r²SCAN predicts that PaTl2Te3O12 in R-3m, #166 has a minimum Te–O interatomic distance of 1.93 Å, a minimum Pa–O interatomic distance of 2.17 Å and a minimum Tl–O interatomic distance of 3.06 Å.
r²SCAN predicts that Ga2Y5Ge2 in Cmce, #64 has a Ga–Ga nearest-neighbor distance of 2.59 Å and a minimum Y–Ge interatomic distance of 2.98 Å.
r2SCAN+rVV10 gives BaLaSb2Se6 in P21/c a Se–Se nearest-neighbor distance of 2.46 Å, a minimum Sb–Se interatomic distance of 2.61 Å, a minimum La–Se interatomic distance of 3.05 Å and a minimum Ba–Se interatomic distance of 3.26 Å.
r²SCAN gives La2RuAg in Amm2 a minimum La–Ru interatomic distance of 2.34 Å and a minimum Ru–Ag interatomic distance of 3.11 Å.
r²SCAN gives Ni5Cu2SiB2 in P4/mbm a minimum Ni–B interatomic distance of 2.00 Å, a minimum Ni–Si interatomic distance of 2.34 Å and a minimum Cu–B interatomic distance of 2.35 Å.
r2SCAN+U predicts that Li6CrO5Br in I-4m2 has a minimum Cr–O interatomic distance of 1.70 Å, a minimum Li–O interatomic distance of 1.94 Å and a minimum Li–Br interatomic distance of 2.98 Å.
r²SCAN predicts that Zr3NiPdAuZn3 in P-6 has a minimum Ni–Zn interatomic distance of 2.58 Å, a minimum Au–Zn interatomic distance of 2.62 Å, a minimum Pd–Zn interatomic distance of 2.63 Å and a minimum Zr–Ni interatomic distance of 2.71 Å.
r2SCAN+rVV10 gives K2NH5 in Cm, #8 a minimum N–H interatomic distance of 1.02 Å, a H–H nearest-neighbor distance of 1.75 Å and a minimum K–H interatomic distance of 2.67 Å.
r²SCAN gives InZnMg6 in P4/mmm, #123 a Mg–Mg nearest-neighbor distance of 3.03 Å, a minimum Mg–Zn interatomic distance of 3.03 Å and a minimum Mg–In interatomic distance of 3.10 Å.
r²SCAN predicts that PbYbLi in P-6m2, #187 has a minimum Li–Pb interatomic distance of 2.81 Å, a minimum Li–Yb interatomic distance of 3.19 Å and a minimum Yb–Pb interatomic distance of 3.28 Å.
r²SCAN gives Ta4MnSe8 in P63/mmc, #194 a minimum Ta–Se interatomic distance of 2.56 Å and a minimum Mn–Se interatomic distance of 2.64 Å.
r²SCAN predicts that Mg3KRb2H9 in R-3m, #166 has a minimum Mg–H interatomic distance of 1.97 Å, a minimum K–H interatomic distance of 2.96 Å and a minimum Rb–H interatomic distance of 2.98 Å.
r²SCAN predicts that Re2InTlO8 in P-3m1, #164 has a minimum Re–O interatomic distance of 1.72 Å, a minimum In–O interatomic distance of 2.75 Å and a minimum Tl–O interatomic distance of 2.89 Å.
r²SCAN predicts that AlCuPtPd in F-43m, #216 has a minimum Pd–Al interatomic distance of 2.61 Å, a minimum Pd–Cu interatomic distance of 2.61 Å and a minimum Pt–Cu interatomic distance of 2.61 Å.
r2SCAN+rVV10 gives Cu3BrCl3 in P63/m, #176 a minimum Cu–Cl interatomic distance of 2.25 Å and a minimum Cu–Br interatomic distance of 2.40 Å.
r2SCAN+U predicts that MnZnPbF6 in P-31c, #163 has a minimum Zn–F interatomic distance of 2.03 Å, a minimum Mn–F interatomic distance of 2.12 Å and a minimum Pb–F interatomic distance of 2.48 Å.